Within HISS, Al<sub>2</sub>Si<sub>2</sub>S<sub>5</sub>O in Cm, #8 is found to have a volume of 17.3 Å³/atom.
Within PBEsol, Ta<sub>2</sub>VMo<sub>3</sub> in P4/mmm, #123 (at the lattice parameters of Ta<sub>2</sub>NbMo<sub>3</sub>) is found to have a resistivity times mean free path, ρλ (along c) of 7.783 10⁻¹⁶ Ω m².